Simulation summary

Q: What does r²SCAN give for Cu_i in rutile titanium(IV) oxide (remark: this charge state isn't settled)?
A: The Bader charge on Cu for defect charge state q = +3 is 1.40 e.

Task: estimate the r2SCAN+rVV10 result for a top Cu atom (originally bonded to 4 Cl) carrying 2 C2H5 (the surface has 2 Cl fewer) on (001) CuCl2 (A = 1.67 nm² per surface cell) (remark: a lower magnetic state may exist; a state may be metastable; an electron also moves, which the equation doesn't show; its electronic state is in doubt).
Answer: Bader partial charge on the copper atom 0.74 e, Q_Bader(ligands, total) -0.09 e, outward relaxation of the Cu atom 0.68 angstrom, length of the shortest bond between Cu and a surface atom 2.36 angstrom and number of remaining Cu–surface bonds 2